Computed values

We ran r2SCAN+rVV10 on the reaction HfCl4 → HfCl3* + Cl* (dissociative adsorption) on unpassivated Ir(111) surface (surface cell area 1.02 nm²) (remark: the saddle may be that of another motion) and found that its Bader charge of the reacting Ir atom at the transition state is 0.05 e, its Bader charge of the reacting Hf atom at the transition state is 2.18 e and its Bader charge of the reacting Cl atom at the transition state is -0.39 e.